r2SCAN+SOC run on Rb2CeAu2Se4 (C2/m) finished: spin-orbit-induced spin splitting in the valence band = 0.00 meV, spin-splitting parameter α of the valence band = 0.00 eV Å, SOC-induced conduction-band spin splitting = 0.00 meV, spin-splitting coefficient α for conduction electrons = 0.00 eV Å